Simulation summary

## interfacial diffusion of S at the Mo(110)/TiN(111) coincidence interface with Ti-terminated TiN, matched at 14:13 surface cells, rotated by 0.8°, TiN strained by 0.2% and -2.7%
r2SCAN results
remark: this method missed its lab check; an idealized interface
energy of substitutional S relative to the lowest-energy S configuration there: 0.00 eV
energy difference between the S interstitial or interstitialcy and the most stable state of S there: 0.00 eV

## GB diffusion of S in fcc Rh, Σ9 (221)[1-10] symmetric tilt boundary
RPBE results
remark: the same calculation in r2SCAN missed its lab check
energy of substitutional S relative to the lowest-energy S configuration there: 0.29 eV
substitutional sulfur–rhodium vacancy pair energy relative to the most stable sulfur state there: 1.01 eV
energy difference between the S interstitial or interstitialcy and the most stable state of S there: 0.00 eV

## S diffusion along the coincidence interface of Rh(111) with TiN(001), matched at 16:11 surface cells, rotated by 4.3°, TiN strained by 2.4% and -0.8%
PBEsol results
remark: the same calculation in r2SCAN missed its lab check; an idealized interface
energy of substitutional S relative to the lowest-energy S configuration there: 0.00 eV
substitutional sulfur–rhodium vacancy pair energy relative to the most stable sulfur state there: 0.35 eV
energy difference between the S interstitial or interstitialcy and the most stable state of S there: 0.87 eV